| Compound | Functional | Remark | Allen-Feldman thermal conductivity at 600 K [W/m-K] |
|---|---|---|---|
| a-Zr0.77Al0.12Ti0.11Ox | r2SCAN+rVV10 | a learned potential made the glass; this method failed its lab check; its conductivities tend to be low | 1.24 |